Simulation summary

MoO3 on Bi2Te3 | HSE06 with a spin-orbit shift (remark: unreliable, as it has next to no gap) | calculated band gap E_g of Bi2Te3 0.439 eV | calculated band gap E_g of MoO3 3.037 eV
bilayer with GaS on top of BiTeBr | HSE06 with a spin-orbit shift | calculated band gap E_g of BiTeBr 1.226 eV | calculated band gap E_g of GaS 3.297 eV
bilayer with Bi2Te2Se on top of ZrS3 | HSE06 with a spin-orbit shift | calculated band gap E_g of ZrS3 2.013 eV | calculated band gap E_g of Bi2Te2Se 0.506 eV
bilayer with PbFI on top of PbI2 | HSE06 with a spin-orbit shift | calculated band gap E_g of PbI2 2.450 eV | calculated band gap E_g of PbFI 2.692 eV